Computed values

[RPBE on rescaled rev-vdW-DF2 geometries] substitutional Mo impurity at a lattice site 1.2 Å beneath the (110) surface of Cu (remark: the same calculation in rev-vdW-DF2 missed its lab check on pure metals): energy to replace one copper atom with molybdenum using the elemental solids as reservoirs = 1.80 eV, segregation energy E_seg with respect to the same type of site at a depth of 3.7 Å (negative if this site is favoured) = 0.08 eV
[DD-r2SCAN] monoclinic hafnia (P21/c, no. 14), fluorine dopant on an oxygen site adjacent to an oxygen vacancy (F_O–V_O), on the O site with 3 Hf neighbours at a mean 2.08 Å and the O site with 3 Hf neighbours at a mean 2.08 Å, net spin 1 μB at charge +2 and 0 μB at charge +1, in a metastable form at charge +1 (remark: the pair isn't bound at some charges): E(+2/+1) - E_VBM = 4.44 eV, E_CBM - E(+2/+1) = 2.14 eV
[r2SCAN ΔSCF on r2SCAN+rVV10 geometries] α-cristobalite SiO2(101) surface with 4.9 single silanol groups per nm², Cl atom (in Cl3GaHHfO2; bonded to Hf; one of 3 alike) of the adsorbed product of the step Ga-O-H* + HfCl4 → Ga-O-HfCl3* + HCl (earlier: GaMe3 binds at O-H and loses Me as CH4, then H2O replaces the grafted group's Me with OH, releasing CH4 (twice)), coverage 0.61 per nm² (remark: its lab check passed, but had no case like this; the product may have lower forms): Cl 2p3/2 core ionization energy (relative to the vacuum level of the surface with no adsorbate, calibrated using one experimental peak) = 204.34 eV
[ωB97M-V//PBE0-D3(BJ)] the gas-phase reaction InMe2(O2CH) → InHMe2 + CO2 (remark: not checked against measurements): one-step activation enthalpy at 298 K = 151.1 kJ mol⁻¹, single-step Gibbs free energy barrier at 298 K and 1 bar = 150 kJ mol⁻¹, single-step Gibbs free energy barrier at 500 K and 1 bar = 149 kJ mol⁻¹, single-step Gibbs free energy barrier at 700 K and 1 bar = 149 kJ mol⁻¹
[HSE06 on r2SCAN geometries] amorphous InGaZnO_x (In/Ga/Zn molar ratio 1/1/2), O atom (bonded to 2 Ga and 2 Zn; to 2 Ga and 1 Zn without the defect; 2.89 Å from the defect) at an O vacancy (charge +2; the missing O was bonded to 2 In and 2 Zn; nearest metals Zn at 1.7 Å, In at 2.6 Å, Ga at 3.0 Å, Zn at 3.1 Å and Zn at 3.2 Å) (remark: such values missed their lab check; a learned potential made the glass; includes a lasting rearrangement of the glass): nuclear quadrupole coupling constant C_Q of ¹⁷O = 3.57 MHz
[CCSD(T)//ωB97X-D3(BJ)] gas-phase dissociative ionization e⁻ + BMe(OiPr) → BMe + OiPr⁺ (rearranged) + 2 e⁻ (remark: not checked against measurements): thermodynamic threshold energy at 0 K = 10.35 eV
[B2GP-PLYP-D3(BJ)//ωB97X-D3(BJ)] removal of CO from gaseous Fe(CO)3(NH3) to leave Fe(CO)2(NH3) (remark: not checked against measurements; spin-contaminated): BDE at 0 K = 1.98 eV
[RPBE//rev-vdW-DF2] AlH3Cl* + IrCl2* → AlH2Cl* + IrHCl2* on Ir(111) (remark: this method puts whole depositions too far uphill; a bond is so stretched that an adsorbate may be little more than its pieces): reaction energy E_rxn, non-interacting separate adsorbates = -0.12 eV
[LC-ωPBE-D3(BJ)/SMD//B3LYP-D4] aqueous cleavage of the Si-O bond of Si(OH)3-OSO2OH (a cluster model of SiO2 in sulfuric acid) by water (helped by H3PO4), 3 further explicit waters, etchant at 1 mol/L, associative path (remark: this method missed its lab check; the change with temperature is unreliable): per-bond log10 TST rate (rate in s⁻¹) for 1 M etchant at T = 80 °C = 6.4, per-bond log10 TST rate (rate in s⁻¹) for 1 M etchant at T = 160 °C = 7.6
[DFT-r2SCAN] germanium, substitutional zinc atom (Zn_Ge), at the measured lattice, charge -2 (remark: such values missed their lab check; one k-point can split like atoms by about 0.3 eV): initial-state chemical shift of the Ge 2p binding energy with respect to the defect-free host, averaged over 4 atoms located 2.4 Å from the center of the defect = -1.02 eV, initial-state chemical shift of the Ge 2p binding energy with respect to the defect-free host, averaged over 11 atoms located 4.0 Å from the center of the defect = -0.48 eV
[r2SCAN+rVV10] Zr(NMe2)4 adsorbed on hydroxylated α-Al2O3(0001), with 15.3 bridging OH per nm², coverage 0.73 per nm², intact: surface deformation energy = 0.45 eV, adsorbate deformation energy = 0.98 eV, interaction energy of adsorbate and substrate frozen in their adsorbed geometries = -2.93 eV, non-local dispersion part of the adsorption energy = -0.91 eV
[DD-r2SCAN] β-silicon nitride, selenium dopant on a nitrogen site (Se_N), on the N site with 3 Si neighbours at a mean 1.73 Å, net spin 1 μB at charge +2 and 0 μB at charge +1, in a metastable form at charge +1 (remark: such values missed their lab check): Eem for electron capture at q = +2 (vertical, if radiative) = 5.28 eV, vertical photoionization energy for electron emission from charge state +1 = 6.90 eV, vertical photoionization energy for hole emission from charge state +2 = 1.67 eV
[r2SCAN+rVV10] amorphous ZrO2, reaction Zr-O + H2 → Zr-H + H-O of one molecule with one Zr-O bond, at one 2.02 Å bond picked as typical, with the attacked Zr bonded to 7 O, and the leaving O to 3 Zr at angles of 107° and 145° to the bond (remark: barely checked against measurements; a learned potential made the glass; other bonds change too; probably about 0.2 eV too low, to judge by coupled cluster on molecules; the search is unsure in glasses with a metal; includes the molecule's move from another atom, where it may react more easily; the attacked bond doesn't fully break): activation energy relative to the molecule's lowest-energy state next to the bond = 1.44 eV
[DFT-HSE06] ferroelectric lithium tantalate, zinc at an interstitial site (Zn_i) (remark: the guest may have taken a host atom's site; this charge state isn't settled): nearest-neighbor Zn-O distance (charge state +2) = 1.99 Å
[DFT-HSE06] Al on Hf's site in a stack of monoclinic HfO2(010) between TiN(001) electrodes, 10.7 Å from the electrode's outer plane at interface 1, in the monoclinic HfO2, at a site bonded to 7 O, 9.4×10¹³ per cm² (remark: one site in one model; a hybrid's energy for a metal is a doubtful reference; not checked against measurements): E^f with the electron chemical potential at the electrode Fermi level, referred to elemental fcc Al and hcp Hf = 1.62 eV
[HSE06 on r2SCAN+rVV10 geometries] polar orthorhombic (Pca21) ZrO2 with Ga on 12.5% of the cation sites and F on 6.25% of the anion sites, stress-free, one quasi-random Zr28Ga4O60F4 cell, lowest unconstrained path found for polarization reversal in 32 formula units (remark: not checked against measurements; its saddle is one of uniform reversal): energy barrier to polarisation reversal, ΔEb = 38.1 meV per formula unit
[RPBE//rev-vdW-DF2] reaction 5 Al(C2H5)3(g) + TaF5(g) → Ta(s) + 5 Al(C2H5)2F(g) + 5/2 C2H4(g) + 5/2 C2H6(g) (remark: this method missed its lab check, putting depositions too far uphill): electronic reaction energy ΔEr = -1.74 eV, reaction free energy ΔG(T = 200 °C, pi = 1 bar for each gas) = -4.54 eV, reaction free energy ΔG(T = 300 °C, pi = 1 bar for each gas) = -5.11 eV, reaction free energy ΔG(T = 400 °C, pi = 1 bar for each gas) = -5.66 eV
[ωB97M-V/C-PCM//B3LYP-D4] HF2⁻ attack on an AlF2(H2O)-OAl(OH)2(H2O) cluster representing Al2O3 with Al–O bond rupture in aqueous medium, 3 further explicit waters, etchant at 1 mol/L, a path on which the metal first binds the new group (remark: this method missed its lab check; the change with temperature is unreliable; the metal has fewer neighbors than in many solids, so may react far more easily than its film; the metal may hold too few waters; ωB97M-V's barriers on metals are below measured ones; forms with a further bridge, which can be much lower, were left out): per-bond log10 TST rate (rate in s⁻¹) for 1 M etchant at T = 80 °C = 9.0
[HSE06-D3(BJ)//r2SCAN+rVV10] amorphous TiO2 with 4.1 OH per nm², reaction O-H* + Ru(chd)(CO)3 → O-Ru(CO)3(chd·H)* (Ru(chd)(CO)3 = tricarbonyl(1,3-cyclohexadiene)ruthenium), 1.46 nm² cell (remark: not checked against measurements; one patch of a glass that a learned potential made): reaction energy before product desorption, relative to the separated reactants = -1.10 eV
[ωB97M-V/SMD//B3LYP-D4] aqueous cleavage of the Si-O bond of SiH(SiH3)2-OH (a cluster model of silicon) by HF with H3O⁺, 3 further explicit waters, etchant at 1 mol/L, its parts already together, associative path (remark: this method missed its lab check; no saddle was found, so a constrained structure stands in for it): electronic energy of TS2 (Si-O bond cleavage) relative to the separated reactants = -31.0 kJ mol⁻¹
[optB88-vdW//rev-vdW-DF2] surface reaction CH2CHCHC_ads → CHCHCHC_ads + H_ads on TiN(100), N/Ti termination (remark: not checked against measurements): reaction energy E_rxn, non-interacting separate adsorbates = 0.91 eV
[TASK on r2SCAN geometries] InP (F-43m) with Ge replacing 3.12% of the In atoms (6.1×10²⁰ cm⁻³), periodic array of neutral dopants, at the undoped r2SCAN+rVV10 lattice, no spin-orbit coupling (remark: not checked against measurements; its carriers are neither clearly free nor bound): valence-band shift ΔEv relative to the undoped crystal, aligned at the host cores = -0.029 eV, band-unfolding weight of the VBM state = 99 %, germanium character of the valence band edge = 0.3 %, Ev(minority spin) − Ev(majority spin) = 0.016 eV
[rev-vdW-DF2] NH(ads) on IrSi(011) (b < a < c setting) with outermost Si layer: nearest surface Si distance from adsorbate N = 1.73 Å, nearest surface Ir distance from adsorbate N = 2.12 Å, N-H bond length of the adsorbed species = 1.03 Å
[r2SCAN+rVV10] chlorine at the coincidence interface joining Cu(111) to a graphene bilayer, one solute atom per 0.66 nm², matched at 12:13 surface cells, rotated by 16.1°, graphene strained by -1.5% and -1.5% (remark: not checked against measurements; an idealized interface, with no sites tried inside the graphene): E_seg^FS, solute from a bulk substitutional site in Cu to the Cu fracture surface (negative = binding) = -3.85 eV